formula  functional  remark  result
Nb on top of InGaAs2(110)  DFT (r2SCAN)  -  interface energy 0.25 J/m²
Ru(0001) (P63/mmc) grown on ZnPdF6(01-12) (R-3)  r²SCAN+rVV10  this method failed a lab check: work of separation  work of separation 3.01 J/m²